First-principles data

PET-MAD-S 1.6 (machine-learned potential) predicts that Mo4C3 (Cmmm, #65) (remark: without LO-TO splitting) has a highest zone-center phonon of 707 cm⁻¹. r2SCAN meta-GGA predicts that Pb5Si2C (Cmm2, #35) (remark: without LO-TO splitting) has a highest zone-center phonon of 927 cm⁻¹. r2SCAN meta-GGA gives Pt2Al (I4/mmm) (remark: without LO-TO splitting) a highest zone-center phonon of 353 cm⁻¹. r2SCAN meta-GGA predicts that Sc2HfAu (P4/mmm) (on the lattice of Sc2HfCu) (remark: without LO-TO splitting) has a highest zone-center phonon of 232 cm⁻¹. r2SCAN meta-GGA predicts that Ca2Co3Au (R-3m) (+2% biaxial strain in the (10-10) plane) (remark: without LO-TO splitting) has a highest zone-center phonon of 235 cm⁻¹. DFT (PBEsol) gives Al2Au2Se3Te (C2, #5) (at 2 GPa) (remark: doubtful: it relaxed to a cell whose proportions differ from the given one's by over 8%; without LO-TO splitting) a highest zone-center phonon of 371 cm⁻¹. DFT (PBEsol) predicts that Pd3La2Ge (R-3m, #166) (remark: without LO-TO splitting) has a highest zone-center phonon of 217 cm⁻¹. r2SCAN meta-GGA gives CdAs2 (I4122, #98) ([110] axis strained uniaxially by -2.25%) (remark: without LO-TO splitting) a highest zone-center phonon of 257 cm⁻¹.